DFT results

1. YAu6Si2 (space group P4/mmm), (113) surface: r²SCAN WF 4.73 eV
2. HgLiO$_{4}$V (space group P-42$_{1}$m): r2SCAN+rVV10 highest directional κ$_{L}$ at 300 K (r2SCAN+vdW) 3.6 W/m-K
3. C$_{3}$InZr$_{4}$ (space group P6$_{3}$/mmc): r²SCAN width of the energy window where the principal components of Re ε differ in sign 0.00 eV, C* 5, L* 75, color coordinate a* 0.00, b* (yellowness/blueness) 5, minimum plasma frequency over polarization directions 1.64 eV
4. CdAlBiTe (space group R3m): HSE06 lattice thermal conductivity along the a axis at 300 K from the Boltzmann transport equation with HSE06 7.61 W/m-K, lattice contribution to the thermal conductivity along b at 300 K (Boltzmann transport, HSE06 hybrid functional) 7.61 W/m-K, lattice thermal conductivity along the c axis at 300 K (BTE, HSE06) 6.63 W/m-K, Λ at κ$_{cum}$/κ$_{L}$ = 0.5 (HSE06 phonon BTE, 300 K) 104.1 nm, Tr(κ$_{L}$)/3 of the isotope-pure crystal at 300 K from the phonon Boltzmann equation with HSE06 7.37 W/m-K, τ$_{4ph}$⁻¹/τ$_{tot}$⁻¹ for heat-carrying phonons at T = 300 K (HSE06, Boltzmann equation) 21.0 %